First-principles data

Sr2PtPd3 (R-3m), -0.8% biaxial strain in the (10-10) plane by r2SCAN meta-GGA (remark: without LO-TO splitting) -> top zone-centre optical mode 215 cm^-1